Calculated properties

[r2SCAN] CaTlNiO4 (calcium thallium nickel oxide) [P212121, no. 19]: net magnetic moment μ = 0.00 μB per atom
[PBE] Hf2TiSe6 (hafnium titanium selenide) [Immm, no. 71]: net magnetic moment μ = 0.07 μB per atom
[PBE] C15 ZrMn2 [Fd-3m]: net magnetic moment μ = 0.47 μB per atom
[PBE] B2 TiCo [Pm-3m], -2.25% uniaxial strain along [111], other dimensions held: net magnetic moment μ = 0.38 μB per atom
[PBE] Li4MoFe3P4 (lithium molybdenum iron phosphide) [Amm2, no. 38], (100) biaxial strain, ε = -3%: net magnetic moment μ = 0.24 μB per atom
[revPBE] VSnO4 (vanadium tin oxide) [Pnc2, no. 30]: net magnetic moment μ = 0.17 μB per atom
[PBE] cobalt monoaluminide (CoAl) [R-3m, no. 166], FM state: net magnetic moment μ = 0.34 μB per atom
[LAK] iron ditelluride (FeTe2) [P-3m1, no. 164] (remark: not the ground state): net magnetic moment μ = 0.74 μB per atom
[PBE0] silver chromium disulfide (AgCrS2) [R3m, no. 160]: net magnetic moment μ = 0.75 μB per atom
[PBE] Fe3BiO8 (iron bismuth oxide) [R-3m, no. 166]: net magnetic moment μ = 0.42 μB per atom
[RPBE] FeNiC2O6 [R-3, no. 148] (remark: not the ground state): net magnetic moment μ = 0.60 μB per atom
[rev-vdW-DF2] CoSbO3 [P4mm], +0.8% biaxial strain in the (001) plane: net magnetic moment μ = 0.00 μB per atom